At the PBEsol on HSE06 geometries level, the model's 8 Ge atoms bonded to four Ge in the Si0.5Ge0.5 in a stack of HfO2/SiO2 on Si0.5Ge0.5(001) strained to Si (remark: atoms' shifts narrowly missed their lab check; one small model of the interface; the alloy is an ordered stand-in) shows a mean Ge 2p chemical shift (initial state) from the average binding energy in the bulk-like Si0.5Ge0.5 region of 0.01 eV, a minimum Ge 2p binding-energy shift in the initial-state approximation, referenced to the mean line inside the Si0.5Ge0.5 of -0.03 eV and a highest initial-state Ge 2p core-level shift with respect to the mean in the Si0.5Ge0.5 interior of 0.05 eV.
At the PBEsol on HSE06 geometries level, the model's 18 Ge atoms bonded to three Si and one Ge in the Si0.75Ge0.25 in a stack of SiO2 on relaxed Si0.75Ge0.25(001) (remark: atoms' shifts narrowly missed their lab check; one small model of the interface; the alloy is an ordered stand-in) shows a mean Ge 2p chemical shift (initial state) from the average binding energy in the bulk-like Si0.75Ge0.25 region of -0.01 eV, a minimum Ge 2p binding-energy shift in the initial-state approximation, referenced to the mean line inside the Si0.75Ge0.25 of -0.10 eV and a highest initial-state Ge 2p core-level shift with respect to the mean in the Si0.75Ge0.25 interior of 0.07 eV.
According to PBEsol on HSE06 geometries, the model's 4 Ge atoms bonded to three Si and one Ge in the Si0.5Ge0.5 in a stack of SiO2/relaxed Si0.5Ge0.5(001) (remark: atoms' shifts narrowly missed their lab check; one small model of the interface; the alloy is an ordered stand-in) has a mean Ge 2p chemical shift (initial state) from the average binding energy in the bulk-like Si0.5Ge0.5 region of -0.13 eV, a minimum Ge 2p binding-energy shift in the initial-state approximation, referenced to the mean line inside the Si0.5Ge0.5 of -0.27 eV and a highest initial-state Ge 2p core-level shift with respect to the mean in the Si0.5Ge0.5 interior of -0.01 eV.
According to PBEsol on HSE06 geometries, the model's 2 Ge atoms bonded to three Ge and one O in the Ge in a stack of Ge(001)–HfO2 interface (remark: atoms' shifts narrowly missed their lab check; one small model of the interface) has a mean initial-state Ge 2p binding energy shift relative to the average in the Ge interior of -0.15 eV, a min. initial-state Ge 2p CLS (vs. Ge interior average) of -0.15 eV and a highest Ge 2p core-level binding-energy shift without final-state effects, measured from the mean line inside the germanium of -0.14 eV.